Computed values

At the PBEsol level, Sc₂O₂Te (P-3m1, #164) shows a density of states within about 0.2 eV of the Fermi level of 0.130 states/eV per atom, a shear modulus (Hill average) of 62.39 GPa, a Young's modulus (Hill average) of 159.6 GPa, an elastic constant C11 of 191.8 GPa, an elastic constant C12 of 85.12 GPa and an elastic constant C13 of 80.86 GPa.
According to SCAN+rVV10, TiWSe₂Te₂ (P3m1, #156) has an energy of formation of -0.6 eV/atom.
According to r2SCAN, ordered Zr₀.₅Ti₀.₅NbN (Pm, #6) (on the lattice of ZrTiMo2N2) has a phonon-limited resistivity at 300 K of 32 μΩ cm.
At the rVV10 level, ordered Zr₁.₅Ti₀.₅PS₂ (Pm, #6) shows a lowest optical phonon at the zone centre (negative if imaginary) of 94.28 cm⁻¹.
According to r²SCAN+D3(BJ), ordered VSe₀.₇₅S₁.₂₅ (Cm, #8) has an energy of formation of -1.0 eV/atom.
At the HSE06+D3 level, ScBr₂Cl (C2/m, #12) shows a mean distance from Cl to its 2 nearest neighbours of 2.495 Å.
At the LDA level, Sb₄O₂S₂TeSe (Cm, #8) (+2% uniaxial strain along [010]) shows a calculated band gap of 0.7 eV.
According to r²SCAN+rVV10, SnHgSeTe (P6₃mc, #186) has a hole mass (harmonic mean over directions) of 0.312 m_e.